Computed values

Task: estimate the vdW-DF3-opt2 result for trigonal RbTlHfF6 (space group No. 149).
Answer: calculated band gap 4.87 eV

Q: What does PET-MAD-S 1.6 (machine-learned potential) give for KLa2NbO6 (space group C2/m) (-1% biaxial strain in the (001) plane) (remark: without LO-TO splitting)?
A: The top optical phonon is 760 cm⁻¹.

Task: estimate the PBEsol result for trigonal Sn2PbSi (space group No. 156) (lattice parameters set to Sn2GeSi values) (remark: without LO-TO splitting).
Answer: top optical phonon 470 cm⁻¹

Q: What does r2SCAN give for BaCuSn (space group Imm2) (remark: doubtful)?
A: The resistivity at 300 K is 64.7 μΩ cm.

Q: What does r²SCAN+D3(BJ)-ATM give for AgCd2InSe4 (space group Cm)?
A: The calculated smallest direct gap is 0.215 eV.

Q: What does r2SCAN give for tetragonal NaLiS (space group No. 129)?
A: The volume is 17.3 Å³ per atom.

Task: estimate the optB88-vdW result for tetragonal ZrCuAl2 (space group No. 123).
Answer: energy of formation -0.44 eV per atom

Q: What does r2SCAN give for Na3La3S3Te2Se (space group Cm) (remark: doubtful)?
A: The mean electron mass is 0.66 electron masses.

Q: What does PBEsol give for BaAg2TiF8 (space group P2/m) (+1.5% biaxial strain in the (100) plane, other dimensions held) (remark: without LO-TO splitting)?
A: The top optical phonon is 571 cm⁻¹.

Task: estimate the SevenNet-l3i5 (machine-learned potential) result for hexagonal Ta4VN5 (space group No. 187).
Answer: bulk modulus 336 GPa

Task: estimate the r2SCAN result for rhombohedral InGa3AlSb5 (space group No. 160) (-1% (0001) biaxial strain).
Answer: lattice constant a 4.360 Å, lattice constant c 54.24 Å, density 5.354 g/cm³, mean distance to the nearest neighbour 2.667 Å, shortest distance from Al to its first shell of neighbours 2.668 Å and longest distance from Al to its first shell of neighbours 2.676 Å

Task: estimate the r2SCAN result for MgZrPdZn (space group F-43m).
Answer: density of states within about 0.2 eV of the Fermi level 0.474 states/eV per atom, mean Fermi velocity 4.233 10⁵ m/s, Drude plasma energy (mean over directions) 3.743 eV and resistivity times mean free path, ρλ (mean over directions) 17.25 10⁻¹⁶ Ω m²

Task: estimate the r2SCAN result for antiperovskite Sr3SnO (space group Pm-3m) (-1.6% uniaxial strain along [001]).
Answer: energy relative to the unstrained cell 1.853 meV/atom and uniaxial stress, positive in tension -1.414 GPa

Task: estimate the r2SCAN result for orthorhombic Hf2PbGeO8 (space group No. 35).
Answer: calculated smallest direct gap 1.858 eV

Q: What does SevenNet-0 (machine-learned potential) give for orthorhombic In3AlP3As (space group No. 38)?
A: The energy of formation is -0.31 eV per atom.

Q: What does PET-OMAD-S (machine-learned potential) give for rhombohedral SrIrGe2 (space group No. 166) (+2.25% (0001) biaxial strain)?
A: The lowest optical phonon at the zone centre (negative if imaginary) is 68.91 cm⁻¹.